Calculated properties

According to r2SCAN+rVV10, PbO (space group Pmn21) has a nearest neighbours (Pb–O) of 2.22 Å.

According to r2SCAN, Sc2MnGa3 (space group Fmmm) has a nearest neighbours (Mn–Ga) of 2.51 Å and a nearest neighbours (Sc–Ga) of 2.97 Å.

At the r2SCAN level, IrPt2Ag (space group R-3m) shows a nearest neighbours (Ir–Pt) of 2.74 Å and a nearest neighbours (Ag–Ag) of 2.77 Å.

According to r2SCAN, Ti6GeTe2 (space group P-62m) has a nearest neighbours (Ti–Ge) of 2.53 Å and a nearest neighbours (Ti–Te) of 2.75 Å.

According to r2SCAN, MgRhCuGa (space group F-43m) has a nearest neighbours (Mg–Cu) of 2.62 Å and a nearest neighbours (Rh–Ga) of 2.62 Å.

At the r2SCAN+U level, Li3CuFe2O6 (space group C2/m) shows a nearest neighbours (Cu–O) of 2.01 Å, a nearest neighbours (Fe–O) of 2.02 Å and a nearest neighbours (Li–O) of 2.07 Å.

At the r2SCAN level, Ti6MnSe2 (space group P-62m) shows a nearest neighbours (Ti–Mn) of 2.42 Å and a nearest neighbours (Ti–Se) of 2.65 Å.

According to r2SCAN, Cr2AsSe (space group P-6m2) has a nearest neighbours (Cr–As) of 2.59 Å and a nearest neighbours (Cr–Se) of 2.66 Å.

At the r2SCAN level, La2Sn (space group Pnma) shows a nearest neighbours (La–Sn) of 3.34 Å.

At the r2SCAN level, Ni4Cu7Zn (space group P-1) shows a nearest neighbours (Cu–Cu) of 2.47 Å, a nearest neighbours (Ni–Cu) of 2.48 Å, a nearest neighbours (Ni–Ni) of 2.49 Å and a nearest neighbours (Ni–Zn) of 2.50 Å.

At the r2SCAN level, SrCuScS3 (space group C2/m) shows a nearest neighbours (Cu–S) of 2.31 Å, a nearest neighbours (Sc–S) of 2.58 Å and a nearest neighbours (Sr–S) of 2.89 Å.

At the r2SCAN level, NaLiSeO4 (space group I-4) shows a nearest neighbours (Se–O) of 1.65 Å, a nearest neighbours (Li–O) of 1.97 Å and a nearest neighbours (Na–O) of 2.32 Å.

At the r2SCAN+rVV10 level, Ba3Rh2Bi4 (space group C2/m) shows a nearest neighbours (Rh–Bi) of 2.68 Å, a nearest neighbours (Ba–Rh) of 3.31 Å and a nearest neighbours (Ba–Bi) of 3.54 Å.

According to r2SCAN+rVV10, KLiUSe3 (space group P21/m) has a nearest neighbours (Li–Se) of 2.53 Å, a nearest neighbours (U–Se) of 2.75 Å and a nearest neighbours (K–Se) of 3.37 Å.

At the r2SCAN level, barium indate (space group P4/mmm) shows a nearest neighbours (In–O) of 2.06 Å and a nearest neighbours (Ba–O) of 2.77 Å.

At the r2SCAN level, CsLuF4 (space group Cmcm) shows a nearest neighbours (Lu–F) of 2.10 Å and a nearest neighbours (Cs–F) of 3.00 Å.

At the r2SCAN+rVV10 level, MgIn12Bi7 (space group R-3) shows a nearest neighbours (In–In) of 3.08 Å, a nearest neighbours (Mg–Bi) of 3.14 Å and a nearest neighbours (In–Bi) of 3.15 Å.

According to r2SCAN+U, BiMg2MnO6 (space group Cmcm) has a nearest neighbours (Mn–O) of 1.66 Å, a nearest neighbours (Mg–O) of 1.98 Å and a nearest neighbours (Bi–O) of 2.22 Å.

According to r2SCAN, Sc2AsSe (space group Pmmn) has a nearest neighbours (Sc–As) of 2.66 Å and a nearest neighbours (Sc–Se) of 2.73 Å.

At the r2SCAN level, NiPd2Zn9 (space group P-1) shows a nearest neighbours (Ni–Zn) of 2.53 Å, a nearest neighbours (Pd–Zn) of 2.54 Å and a nearest neighbours (Zn–Zn) of 2.58 Å.

According to r2SCAN+rVV10, Tl2SmErS4 (space group P2/m) has a nearest neighbours (Er–S) of 2.72 Å, a nearest neighbours (Sm–S) of 2.79 Å and a nearest neighbours (Tl–S) of 3.19 Å.

At the r2SCAN level, VCr (space group Fd-3m) shows a nearest neighbours (V–Cr) of 2.52 Å.

According to r2SCAN, Ce2UTaN6 (space group P21/c) has a nearest neighbours (Ta–N) of 2.08 Å, a nearest neighbours (U–N) of 2.14 Å and a nearest neighbours (Ce–N) of 2.35 Å.

At the r2SCAN level, CaTiNbIr2 (space group I-4m2) shows a nearest neighbours (Nb–Ir) of 2.56 Å, a nearest neighbours (Ti–Ir) of 2.56 Å and a nearest neighbours (Ca–Ir) of 3.34 Å.